[r2SCAN] SrB2Se4 in Cc: main component Vzz of the EFG tensor at Sr = -3.34 ×10²¹ V/m², asymmetry parameter of the electric field gradient at Sr = 0.77, unsigned quadrupole coupling constant (QCC) of Sr = 24.6 MHz, highest Sr NQR frequency = 3.90 MHz
[r2SCAN] Al3Cu7La2 in P2/m: main component Vzz of the EFG tensor at La = 3.82 ×10²¹ V/m², asymmetry parameter of the electric field gradient at La = 0.28, unsigned quadrupole coupling constant (QCC) of La = 19.0 MHz, highest La NQR frequency = 4.05 MHz
[r2SCAN] MnRhS4 in P21/c: main component Vzz of the EFG tensor at Mn = -3.37 ×10²¹ V/m², asymmetry parameter of the electric field gradient at Mn = 0.53, unsigned quadrupole coupling constant (QCC) of Mn = 26.9 MHz, highest Mn NQR frequency = 7.67 MHz, main component Vzz of the EFG tensor at Rh = -4.71 ×10²¹ V/m², asymmetry parameter of the electric field gradient at Rh = 0.26
[r2SCAN] La4Ir6O19 in I23: main component Vzz of the EFG tensor at La = 9.65 ×10²¹ V/m², asymmetry parameter of the electric field gradient at La = 0.06, unsigned quadrupole coupling constant (QCC) of La = 48.0 MHz, highest La NQR frequency = 10.3 MHz
[r2SCAN] Cd2AgBa in Cmcm: main component Vzz of the EFG tensor at Cd = -4.66 ×10²¹ V/m², asymmetry parameter of the electric field gradient at Cd = 0.07
[r2SCAN] Fe3Si (triiron silicide) in Immm: main component Vzz of the EFG tensor at Si = 1.39 ×10²¹ V/m², asymmetry parameter of the electric field gradient at Si = 0.34
[r2SCAN] Sc3PSe2 in Immm: main component Vzz of the EFG tensor at P = 1.72 ×10²¹ V/m², asymmetry parameter of the electric field gradient at P = 0.09, main component Vzz of the EFG tensor at Se = -2.97 ×10²¹ V/m², asymmetry parameter of the electric field gradient at Se = 0.75
[r2SCAN] Al3Ni2Ce in P6/mmm: main component Vzz of the EFG tensor at Ni = -0.49 ×10²¹ V/m², asymmetry parameter of the electric field gradient at Ni = 0.06, unsigned quadrupole coupling constant (QCC) of Ni = 1.93 MHz, highest Ni NQR frequency = 0.965 MHz, main component Vzz of the EFG tensor at Al = -1.54 ×10²¹ V/m², asymmetry parameter of the electric field gradient at Al = 0.22